Computed values

[WC] CsAlSe2 in Ama2, Pb substituting for Al, 1 in 8: total magnetization of the cell = 0.998 Bohr magnetons, maximum spin magnetic moment on a single atom = 0.133 Bohr magnetons
[MN12-SX] W3MoS7Se in Pm, neutral W self-interstitial (W_{i}), 24-atom supercell (remark: doubtful): total magnetization of the cell = 0.000 Bohr magnetons, maximum spin magnetic moment on a single atom = 0.000 Bohr magnetons
[mBJ] perovskite RbCaH3, Y substitutional on Ca (Y_{Ca}), Y doping level: 25% (remark: doubtful: the moment doesn't fit the electron count, so bands are partly filled on this k-mesh): total magnetization of the cell = 0.783 Bohr magnetons, maximum spin magnetic moment on a single atom = 0.345 Bohr magnetons
[v2-sregTM] rhombohedral LaGaO3, Eu substitutional on La (Eu_{La}), Eu doping level: 25%: total magnetization of the cell = 6 Bohr magnetons, maximum spin magnetic moment on a single atom = 5.981 Bohr magnetons
[rSCAN] ScSH in P-6m2, Cd substitutional on Sc (Cd_{Sc}), 1/8 substitution (remark: doubtful: the moment doesn't fit the electron count, so bands are partly filled on this k-mesh): total magnetization of the cell = 0.629 Bohr magnetons, maximum spin magnetic moment on a single atom = 0.053 Bohr magnetons
[DFT-r2SCAN] CuPN2 in I-42d, Ni substituting for P, 1 in 8: total magnetization of the cell = 5 Bohr magnetons, maximum spin magnetic moment on a single atom = 1.646 Bohr magnetons
[SCAN+rVV10] In4AlP4Sb in Cm, neutral vacancy on the In sublattice (V_{In}) (site 1 of 4), 30-atom supercell (remark: doubtful: the moment doesn't fit the electron count, so bands are partly filled on this k-mesh): total magnetization of the cell = 1.667 Bohr magnetons, maximum spin magnetic moment on a single atom = 0.250 Bohr magnetons
[TASK] Cd6Se5Te in Pm, As substitutional on Se (As_{Se}) (site 3 of 5), 1/10 substitution (remark: doubtful): total magnetization of the cell = 0.333 Bohr magnetons, maximum spin magnetic moment on a single atom = 0.082 Bohr magnetons
[DFT-r2SCAN] In7As3Sb4 in Cm, neutral vacancy on the In sublattice (V_{In}) (site 6 of 7), 42-atom supercell (remark: doubtful): total magnetization of the cell = 0.333 Bohr magnetons, maximum spin magnetic moment on a single atom = 0.052 Bohr magnetons
[DFT-HSE06] Ni7Ag2 in P-31m, neutral vacancy on the Ni sublattice (V_{Ni}) (next to 6 Ag and 6 Ni), 27-atom supercell (remark: doubtful): total magnetization of the cell = 17.52 Bohr magnetons
[r2SCAN+D3(BJ)-ATM] AgIn5S4Se4 in P-42m, Zn substitutional on In (Zn_{In}) (next to 2 S and 2 Se), 1/10 substitution (remark: doubtful: the moment doesn't fit the electron count, so bands are partly filled on this k-mesh): total magnetization of the cell = 0.649 Bohr magnetons, maximum spin magnetic moment on a single atom = 0.083 Bohr magnetons
[optB86b-vdW] FrSbO3 in P-1, neutral vacancy on the Fr sublattice (V_{Fr}), 30-atom supercell: total magnetization of the cell = 1.002 Bohr magnetons, maximum spin magnetic moment on a single atom = 0.453 Bohr magnetons
[PBEsol+SOC] GdTlSe2 in R-3m, Hg substitutional on Tl (Hg_{Tl}), 1/7 substitution (remark: doubtful): total magnetization of the cell = 48.68 Bohr magnetons, maximum spin magnetic moment on a single atom = 6.729 Bohr magnetons, largest single-atom μ_orb (magnitude) = 0.053 Bohr magnetons
[DFT-r2SCAN] C40 CrSi2, neutral vacancy on the Si sublattice (V_{Si}), 27-atom supercell: total magnetization of the cell = 4.001 Bohr magnetons, maximum spin magnetic moment on a single atom = 1.007 Bohr magnetons
[DFT (LDA)] Al7P2AsSb4 in R3m, Sn substitutional on Sb (Sn_{Sb}) (site 1 of 4), 1/16 substitution (remark: doubtful: the moment doesn't fit the electron count, so bands are partly filled on this k-mesh): total magnetization of the cell = 0.556 Bohr magnetons, maximum spin magnetic moment on a single atom = 0.177 Bohr magnetons
[DFT-PBEsol] YScO4 in Cm, Ti substituting for Y, 25% Ti: total magnetization of the cell = 1 Bohr magnetons, maximum spin magnetic moment on a single atom = 0.206 Bohr magnetons
[DFT-r2SCAN] MgCN2 in R-3m, Co substitutional on Mg (Co_{Mg}), 1/16 substitution (remark: doubtful: two programs disagree under PBEsol): total magnetization of the cell = 3 Bohr magnetons, maximum spin magnetic moment on a single atom = 2.606 Bohr magnetons
[PBEsol+SOC] β-MgMoO4, Cu substitutional on Mg (Cu_{Mg}) (site 1 of 2), 1/4 substitution: total magnetization of the cell = 0.997 Bohr magnetons, maximum spin magnetic moment on a single atom = 0.616 Bohr magnetons, largest single-atom μ_orb (magnitude) = 0.104 Bohr magnetons
[PBEsol+SOC] TiO2-II in Pbcn, Cu substituting for Ti, 25% Cu: total magnetization of the cell = 0.935 Bohr magnetons, maximum spin magnetic moment on a single atom = 0.379 Bohr magnetons, largest single-atom μ_orb (magnitude) = 0.025 Bohr magnetons
[DFT-PBEsol] CuBC4N4 in P-43m, Co substitutional on B (Co_{B}), 1/4 substitution: total magnetization of the cell = 2 Bohr magnetons, maximum spin magnetic moment on a single atom = 0.936 Bohr magnetons
[TASK] delta-GaSe, Cd substitutional on Ga (Cd_{Ga}) (site 2 of 4), Cd doping level: 12.5% (remark: doubtful): total magnetization of the cell = 0.156 Bohr magnetons, maximum spin magnetic moment on a single atom = 0.080 Bohr magnetons
[rev-vdW-DF2] cubic BaZrO3 in Pm-3m, Br substituting for O, 1 in 24 (remark: doubtful): total magnetization of the cell = 0.028 Bohr magnetons, maximum spin magnetic moment on a single atom = 0.005 Bohr magnetons
[rev-vdW-DF2] LiYB4H16 in P-42m, neutral H self-interstitial (H_{i}), 44-atom supercell: total magnetization of the cell = 1 Bohr magnetons, maximum spin magnetic moment on a single atom = 0.323 Bohr magnetons
[DFT-PBEsol] In3GaAl2P6 in Pm, neutral vacancy on the P sublattice (V_{P}) (site 2 of 6), 24-atom supercell (remark: doubtful): total magnetization of the cell = 0.481 Bohr magnetons, maximum spin magnetic moment on a single atom = 0.058 Bohr magnetons